Calculated properties

Within DFT-PBEsol, ordered CdS$_{0.2}$Se$_{0.2}$Te$_{0.6}$ in R3m (under uniaxial strain of -0.8% in the [0001] direction) is found to have a mean atomic volume of 30.8 Å³ per atom.

BeCdSn2Bi4 in I-4 was studied in DFT-HSE06, where its mean atomic volume equals 34.2 Å³ per atom.

Within DFT-r2SCAN, RuLiO$_{3}$ in Pmmm, #47 (lattice parameters set to RuAgO$_{3}$ values) is found to have a computed E$_{gap}$ of 0.00 eV.

CaAuAs in P$\bar{6}$m2, #187 ([1$\bar{1}$00] axis strained uniaxially by +3%) was studied in DFT-r2SCAN, where its computed E$_{gap}$ equals 0.00 eV.

Within DFT-r2SCAN, InAlBSb$_{3}$ in Pmn2$_{1}$, #31 is found to have a harmonic average of the effective mass of holes over crystal directions of 0.082 m₀, a Hill-averaged shear modulus G$_{H}$ of 35.88 GPa, a Young's modulus (Voigt–Reuss–Hill average) of 89.41 GPa, a ν (Hill average) of 0.246 and an empirical Vickers hardness estimate of 5.418 GPa.

Within PET-MAD-S 1.6 (machine-learned potential), SrCaO4 in C2 is found to have a compression modulus of 84 GPa.

Within HSE06+D3, Hf2Cl4IBr3 in P1 is found to have a highest zone-center phonon frequency of the computed cell of 297.6 cm-1 and a HfCl$_{2}$Br$_{2}$–HfCl$_{2}$I$_{2}$ mixing energy (P2/c endmembers as reference) of 1.162 meV atom⁻¹.

Ru$_{3}$As$_{10}$P$_{2}$ in P$\bar{1}$, #2 was studied in DFT-PBEsol, where its electron effective mass equals 0.36 m₀.

gallium orthotantalate in Cmmm, #65 (uniaxially strained by +3% along [010], zero transverse strain) was studied in vdW-DF2, where its strain energy equals 6.199 meV atom⁻¹ and its axial stress under uniaxial loading (tensile positive) equals 5.486 GPa.

Within DFT-PBEsol, In$_{3}$Ga$_{5}$As$_{8}$ in R3m, #160 is found to have a formation energy of -0.24 eV per atom.

Within DFT-PBEsol, Cu2GeSSe2 in Cmc21 (+1.2% biaxial strain in the (010) plane) is found to have a mean atomic volume of 20.3 Å³ per atom.

Within DFT-PBEsol, Sr$_{2}$PtZn in Amm2, #38 is found to have a mean atomic volume of 27.5 Å³ per atom.

Sr$_{2}$CdO$_{3}$ in I4/mmm, #139 (under 16 GPa pressure) was studied in DFT-PBEsol, where its total (electronic + ionic) dielectric constant equals 17.9.

Hf$_{2}$Ta$_{3}$VC$_{6}$ in P$\bar{3}$m1, #164 was studied in DFT-PBEsol, where its elastic modulus C$_{33}$ equals 545.0 GPa, its elastic modulus C$_{44}$ equals 242.1 GPa, its ν (Hill average) equals 0.214, its longitudinal wave velocity of the polycrystalline aggregate equals 6.774 km/s, its transverse sound velocity v$_{t}$ of the polycrystalline aggregate equals 4.088 km/s and its Debye characteristic temperature from elastic data equals 605.5 K.

Sr$_{3}$NF$_{3}$ in Pm$\bar{3}$m, #221 was studied in DFT-HSE06, where its computed minimum direct band gap equals 2.141 eV.

HfTi$_{3}$N$_{4}$ in Pmmm, #47 was studied in PBEsol+DMFT, where its long-time d-shell moment in the paramagnet (maximum over sites) equals 0.108 μ_B, its maximum equal-time d-shell moment equals 1.445 μ_B and its effective mass enhancement equals 1.185.